r2SCAN+rVV10 predicts that EtOH adsorbed on Ru(0001), with a full layer of H in fcc hollows (molecular adsorbate, areal density 0.99 nm⁻²) has a d_min(O_ads···Ru_surf), nonbonded of 3.16 Å.